Computed values

crystal, case, functional, remark, result
MgZnO2 (Pmc21) with Al on 6.25% of the Zn sites (1.3×10²¹ cm⁻³), "ordered alloy, periodic array of neutral dopants, at the undoped r2SCAN lattice, no spin-orbit coupling", LAK on r²SCAN geometries, the same calculation in HSE06 missed its lab check, optical effective mass along a of the undoped host in the rigid-band approximation at the same electron concentration 0.496 m₀; conductivity effective mass along b for the undoped host with rigid bands filled to the same electron concentration 0.514 m₀; c-axis optical effective mass of the undoped host at the same electron density in the rigid-band approximation 0.505 m₀
"Nb-doped MgZnO2 (Pmc2₁), 12.5% Nb_Mg, 2.6×10²¹ cm⁻³", "ordered alloy, periodic array of neutral dopants, at the undoped r2SCAN lattice, no spin-orbit coupling", r2SCAN, the same calculation in HSE06 missed its lab check, optical effective mass along a of the undoped host in the rigid-band approximation at the same electron concentration 0.591 m₀; conductivity effective mass along b for the undoped host with rigid bands filled to the same electron concentration 0.612 m₀; c-axis optical effective mass of the undoped host at the same electron density in the rigid-band approximation 0.599 m₀
"In-doped MgZnO2 (Pmc2₁), 6.25% In_Mg, 1.3×10²¹ cm⁻³", "ordered alloy, periodic array of neutral dopants, at the undoped r2SCAN lattice, no spin-orbit coupling", LAK on r²SCAN geometries, the same calculation in HSE06 missed its lab check, optical effective mass along a of the undoped host in the rigid-band approximation at the same electron concentration 0.496 m₀; conductivity effective mass along b for the undoped host with rigid bands filled to the same electron concentration 0.514 m₀; c-axis optical effective mass of the undoped host at the same electron density in the rigid-band approximation 0.505 m₀
"Sb-doped MgZnO2 (Pmc2₁), 6.25% Sb_Mg, 1.3×10²¹ cm⁻³", "ordered alloy, periodic array of neutral dopants, at the undoped r2SCAN lattice, site symmetry m, no spin-orbit coupling", LAK on r²SCAN geometries, "the same calculation in HSE06 missed its lab check; another form is close in energy, and other methods may prefer it", optical effective mass along a of the undoped host in the rigid-band approximation at the same electron concentration 0.496 m₀; conductivity effective mass along b for the undoped host with rigid bands filled to the same electron concentration 0.514 m₀; c-axis optical effective mass of the undoped host at the same electron density in the rigid-band approximation 0.505 m₀
"Hf-doped MgZnO2 (Pmc2₁), 6.25% Hf_Mg, 1.3×10²¹ cm⁻³", "ordered alloy, periodic array of neutral dopants, at the undoped r2SCAN lattice, no spin-orbit coupling", TASK on r²SCAN geometries, the same calculation in HSE06 missed its lab check, optical effective mass along a of the undoped host in the rigid-band approximation at the same electron concentration 0.585 m₀; conductivity effective mass along b for the undoped host with rigid bands filled to the same electron concentration 0.621 m₀; c-axis optical effective mass of the undoped host at the same electron density in the rigid-band approximation 0.593 m₀
"monoclinic Ga2O3 (β phase, C2/m) with a substitutional Ta density of 9.5×10²⁰/cm³ (2.5% of the Ga lattice sites)", "periodic array of neutral dopants, site beside 6 O, at the undoped r2SCAN lattice, site symmetry m, no spin-orbit coupling", TASK on r²SCAN geometries, the same calculation in HSE06 missed its lab check, optical effective mass along a of the undoped host in the rigid-band approximation at the same electron concentration 0.456 m₀; conductivity effective mass along b for the undoped host with rigid bands filled to the same electron concentration 0.433 m₀; rigid-band optical effective mass of the undoped host along c* at the same electron density 0.427 m₀
"MgZnO2 in space group Pmc2₁ with 3.12% Nb substitution on the Zn sublattice, 6.6×10²⁰ cm⁻³", "ordered alloy, periodic array of neutral dopants, at the undoped r2SCAN lattice, no spin-orbit coupling", LAK on r²SCAN geometries, the same calculation in HSE06 missed its lab check, optical effective mass along a of the undoped host in the rigid-band approximation at the same electron concentration 0.432 m₀; conductivity effective mass along b for the undoped host with rigid bands filled to the same electron concentration 0.449 m₀; c-axis optical effective mass of the undoped host at the same electron density in the rigid-band approximation 0.442 m₀